DFT results

Task: estimate the DFT (r2SCAN) result for YRh2Si2 (I4/mmm).
Answer: density 7.17 g/cm³, energy above competing phases -101 meV/atom, cohesive energy 6.06 eV/atom and states at Fermi level 0.44 per eV per atom

Q: What does r2SCAN+rVV10 give for Bi3S6Sb (R-3m)?
A: The density is 6.07 g/cm³, the energy above competing phases is 43 meV/atom and the cohesive energy is 3.27 eV/atom.

Q: What does DFT (r2SCAN) give for BCLa2 (C2/m)?
A: The density is 5.25 g/cm³, the cohesive energy is 5.77 eV/atom and the states at Fermi level is 0.75 per eV per atom.

Q: What does DFT (PBEsol) give for strontium metaborate (Pbcn)?
A: The density is 3.37 g/cm³ and the energy above competing phases is 43 meV/atom.